DFT results

PET-OMAD-S (machine-learned potential) gives SrYScTe₄ in P2/m (+0.8% biaxial strain in the (001) plane) an energy relative to the unstrained cell of 0.833 meV/atom and a mean in-plane stress, positive in tension of 0.479 GPa.
EDIP (force field) predicts that hexagonal diamond Si in P63/mmc (+1.5% biaxial strain in the (0001) plane) has an energy relative to the unstrained cell of 6.152 meV/atom and a mean in-plane stress, positive in tension of 3.232 GPa.
r2SCAN+D3(BJ)-ATM gives BaAu₂O₄ in I4₁/a (+2.4% uniaxial strain along [001], other dimensions held) an energy relative to the unstrained cell of 6.474 meV/atom and a uniaxial stress, positive in tension of 5.549 GPa.
CHGNet 0.3.0 (machine-learned potential) gives Ti₄Ni₄In₂BiSb in I4̄ (-1% biaxial strain in the (001) plane) an energy relative to the unstrained cell of 2.298 meV/atom and a mean in-plane stress, positive in tension of -2.092 GPa.
MACE-MPA-0+D3(BJ) (machine-learned potential) gives Mg₂Al₂S₃Te₂ in P3̄m1 (-1.6% biaxial strain in the (0001) plane) an energy relative to the unstrained cell of 4.512 meV/atom and a mean in-plane stress, positive in tension of -1.962 GPa.
rVV10 predicts that InGa₂Te₂Se in Cm (+3% biaxial strain in the (001) plane) has an energy relative to the unstrained cell of 9.227 meV/atom and a mean in-plane stress, positive in tension of 1.425 GPa.
LDA predicts that TiNH in F4̄3m (+3% shear strain between [001] and [110]) has an energy relative to the unstrained cell of -1.065 meV/atom and a shear stress of 0.662 GPa.
MEAM (force field) gives B1 aluminium nitride (+0.8% uniaxial strain along [111]) an energy relative to the unstrained cell of 1.036 meV/atom and a uniaxial stress, positive in tension of 4.834 GPa.
r2SCAN predicts that black orthorhombic caesium lead triiodide (-1% biaxial strain in the (001) plane) has an energy relative to the unstrained cell of 0.673 meV/atom and a mean in-plane stress, positive in tension of -0.237 GPa.
MACE-MPA-0 (machine-learned potential) predicts that FePdCu₂ in P4mm (+1% uniaxial strain along [100]) has an energy relative to the unstrained cell of 0.576 meV/atom and a uniaxial stress, positive in tension of 1.396 GPa.
r2SCAN gives ordered ZnTe₀.₅Se₀.₅ in Cm (+2.4% biaxial strain in the (001) plane, other dimensions held) an energy relative to the unstrained cell of 6.083 meV/atom and a mean in-plane stress, positive in tension of 1.347 GPa.
LDA gives CaO₂ (calcium dioxide) in Immm (-2.25% biaxial strain in the (100) plane) an energy relative to the unstrained cell of 7.198 meV/atom and a mean in-plane stress, positive in tension of -4.454 GPa.
SevenNet-0 (machine-learned potential) gives CsZn₂BO₃Cl₂ in R32 (-0.5% biaxial strain in the (0001) plane) an energy relative to the unstrained cell of 0.310 meV/atom and a mean in-plane stress, positive in tension of -0.413 GPa.
r2SCAN predicts that rhombohedral LaAlO3 in R-3c (+1.5% shear strain between [1-100] and [11-20]) has an energy relative to the unstrained cell of 0.747 meV/atom and a shear stress of 1.657 GPa.
r2SCAN gives cubic magnesium dioxide (-3% biaxial strain in the (001) plane) an energy relative to the unstrained cell of 18.33 meV/atom and a mean in-plane stress, positive in tension of -10.51 GPa.
CHGNet 0.3.0 (machine-learned potential) predicts that Pd8TeS in P-4 (-1.6% biaxial strain in the (001) plane) has an energy relative to the unstrained cell of 1.928 meV/atom and a mean in-plane stress, positive in tension of -1.158 GPa.
LDA predicts that GaAl₂P₃ in P3m1 (+3% uniaxial strain along [0001], other dimensions held) has an energy relative to the unstrained cell of 9.502 meV/atom and a uniaxial stress, positive in tension of 4.994 GPa.
r2SCAN-L predicts that ordered Ga₀.₂₅Al₀.₇₅P₀.₇₅Sb₀.₂₅ in Cm (-1% uniaxial strain along [010]) has an energy relative to the unstrained cell of 0.158 meV/atom and a uniaxial stress, positive in tension of -1.155 GPa.
WC gives SrPdH6 in R-3m (-2.25% uniaxial strain along [0001]) an energy relative to the unstrained cell of 0.825 meV/atom and a uniaxial stress, positive in tension of -1.228 GPa.
r2SCAN gives KSr₂O₆I in R3̄ (+1.5% biaxial strain in the (11-20) plane) (remark: doubtful: the cells may differ in a second way, such as a distortion that only some of them made, so their differences needn't come from the stated change) an energy relative to the unstrained cell of 0.995 meV/atom and a mean in-plane stress, positive in tension of 0.889 GPa.
AM05 gives Mg2Cd3S5 in R3m (+1.5% biaxial strain in the (0001) plane, other dimensions held) an energy relative to the unstrained cell of 4.402 meV/atom and a mean in-plane stress, positive in tension of 1.861 GPa.
r2SCAN predicts that wolframite-type indium orthovanadate in P2/c (-3% biaxial strain in the (001) plane) has an energy relative to the unstrained cell of 18.91 meV/atom and a mean in-plane stress, positive in tension of -9.548 GPa.
GFN1-xTB (tight binding) predicts that wurtzite boron monoarsenide (-4.5% uniaxial strain along [0001]) has an energy relative to the unstrained cell of 36.36 meV/atom and a uniaxial stress, positive in tension of -20.55 GPa.
PET-OMat-S (machine-learned potential) gives Ce2N2Se in P-3m1 (-1% biaxial strain in the (0001) plane) an energy relative to the unstrained cell of 2.467 meV/atom and a mean in-plane stress, positive in tension of -2.127 GPa.
rVV10 gives beta-plumbous oxide in Pbcm (-0.5% biaxial strain in the (100) plane) an energy relative to the unstrained cell of 0.296 meV/atom and a mean in-plane stress, positive in tension of -0.470 GPa.
PET-MAD-S 1.6 (machine-learned potential) predicts that Zn₃S₂Te in P3m1 (-1% biaxial strain in the (0001) plane) has an energy relative to the unstrained cell of 1.856 meV/atom and a mean in-plane stress, positive in tension of -1.343 GPa.
r2SCAN+D3(BJ) gives SrMgC2O6 in R-3 (+1% biaxial strain in the (0001) plane) an energy relative to the unstrained cell of 1.399 meV/atom and a mean in-plane stress, positive in tension of 1.971 GPa.
r2SCAN predicts that ordered Mg₀.₂₅Hg₀.₇₅S₀.₂₅Se₀.₅Te₀.₂₅ in Cm (+2.4% biaxial strain in the (100) plane, other dimensions held) has an energy relative to the unstrained cell of 11.00 meV/atom and a mean in-plane stress, positive in tension of 2.400 GPa.
PET-OMat-S (machine-learned potential) gives In4Ga2As3Sb3 in P3m1 (+1% uniaxial strain along [1-100], other dimensions held) an energy relative to the unstrained cell of 0.683 meV/atom and a uniaxial stress, positive in tension of 0.685 GPa.
rigid-ion Morse (force field) gives ordered Sr₀.₅Ca₀.₅O in I4₁/amd (+3% uniaxial strain along [110]) an energy relative to the unstrained cell of 4.367 meV/atom and a uniaxial stress, positive in tension of 3.069 GPa.
HSE06 predicts that SnGeSi in P3m1 (+1% biaxial strain in the (0001) plane) has an energy relative to the unstrained cell of 2.419 meV/atom and a mean in-plane stress, positive in tension of 1.468 GPa.
N12 gives Ba₂Ag₂S₂Se in C2/m (+3% biaxial strain in the (001) plane) an energy relative to the unstrained cell of 11.51 meV/atom and a mean in-plane stress, positive in tension of 2.237 GPa.